Compound & Case & Functional & Remark & E$_{onset}$(with defect) − E$_{onset}$(without defect) for the same atom's O K-edge absorption [eV] & ΔE$_{centroid}$ (O K-edge XAS, relative to the same atom without the defect) [eV] \\
\hline
low-density amorphous InGaZnO$_4$ (4.75 g/cm³) & O atom (of a hydroxyl; neighbours Zn at 2.11 Å (which has 4 O), In at 2.24 Å (5 O), Zn at 2.25 Å (4 O); H at 0.975 Å; 0.98 Å from the defect) at interstitial H (charge +1; as a hydroxyl; nearest metals Zn at 2.4 Å, Zn at 2.4 Å, Ga at 2.7 Å, In at 2.9 Å and Zn at 3.4 Å) & LAK with a full core hole on r2SCAN geometries & such values missed their lab check; a learned potential made the glass & 2.04 & 0.60 \\
amorphous indium gallium zinc oxide with an atomic ratio of In:Ga:Zn = 4:2:3 & O atom (neighbours Ga at 1.89 Å (which has 4 O), Ga at 2.11 Å (5 O), In at 2.16 Å (5 O), Zn at 2.17 Å (4 O); 1.68 Å from the defect) at an O vacancy (charge +2; the missing O was bonded to 1 In, 1 Ga and 1 Zn; nearest metals Zn at 2.0 Å, Ga at 2.5 Å, In at 2.5 Å, Zn at 3.2 Å and Ga at 3.6 Å) & LAK with a full core hole on r2SCAN geometries & such values missed their lab check; a learned potential made the glass & 0.02 & -0.09 \\
amorphous indium gallium zinc oxide with an atomic ratio of In:Ga:Zn = 5:1:3 & O atom (neighbours Zn at 1.84 Å (which has 3 O), Zn at 2.01 Å (5 O), In at 2.18 Å (6 O), In at 2.22 Å (6 O); 3.13 Å from the defect) at an O vacancy (charge +2; the missing O was bonded to 1 Ga and 2 Zn; nearest metals Zn at 2.4 Å, Zn at 2.5 Å, Ga at 2.7 Å, In at 2.9 Å and Ga at 3.4 Å) & r2SCAN with a full core hole & such values missed their lab check; a learned potential made the glass & -0.76 & 0.09 \\
amorphous indium gallium zinc oxide with an atomic ratio of In:Ga:Zn = 1:3:2 & O atom (of a hydroxyl; neighbours Ga at 1.85 Å (which has 4 O), Zn at 2.12 Å (5 O); H at 0.968 Å; 0.97 Å from the defect) at interstitial H (charge +1; as a hydroxyl; nearest metals Ga at 2.4 Å, Zn at 2.5 Å, Zn at 2.8 Å, Zn at 2.9 Å and Zn at 2.9 Å) & r2SCAN with a full core hole & such values missed their lab check; a learned potential made the glass & 1.86 & 0.74 \\
amorphous In-Ga-Zn oxide (In:Ga:Zn = 1:2:1) & O atom (neighbours Ga at 1.83 Å (which has 4 O), Ga at 1.90 Å (4 O), Zn at 2.08 Å (4 O); 2.48 Å from the defect) at an O vacancy (charge +2; the missing O was bonded to 1 In, 2 Ga and 1 Zn; nearest metals Ga at 2.4 Å, Zn at 2.5 Å, In at 2.5 Å, Ga at 2.8 Å and Ga at 3.6 Å) & LAK with a full core hole on r2SCAN geometries & such values missed their lab check; a learned potential made the glass & -0.27 & -0.21 \\
amorphous In-Zn oxide (In:Zn = 1:1) & O atom (of a hydroxyl; neighbours Zn at 2.06 Å (which has 4 O), In at 2.28 Å (6 O), In at 2.29 Å (6 O); H at 0.972 Å; 0.97 Å from the defect) at interstitial H (charge +1; as a hydroxyl; nearest metals Zn at 2.5 Å, In at 2.6 Å, In at 2.6 Å, Zn at 2.6 Å and Zn at 2.9 Å) & LAK with a full core hole on r2SCAN geometries & such values missed their lab check; a learned potential made the glass; includes a lasting rearrangement of the glass & 1.96 & 0.74 \\
amorphous In-Zn oxide (In:Zn = 1:3) & O atom (neighbours Zn at 1.87 Å (which has 3 O), Zn at 2.06 Å (5 O), In at 2.09 Å (5 O), Zn at 2.13 Å (5 O); 2.45 Å from the defect) at an O vacancy (charge +2; the missing O was bonded to 1 In and 3 Zn; nearest metals Zn at 2.0 Å, Zn at 2.3 Å, In at 2.6 Å, Zn at 2.7 Å and Zn at 3.3 Å) & LAK with a full core hole on r2SCAN geometries & such values missed their lab check; a learned potential made the glass & -0.02 & 0.13 \\